DFT results

Compound	Space group	System	Functional	Substitution energy [eV]
SrZrPI	#160	substitutional Na on the Sr site (NaSr), 1 out of 7	DFT (r2SCAN)	0.76